DFT (r2SCAN) predicts that YMoN2 in P-1 has a volumetric mass density of 7.39 g/cm^3, a decomposition energy (negative if stable) of 141 meV atom⁻¹ and a cohesive energy (E_coh) of 6.00 eV/atom.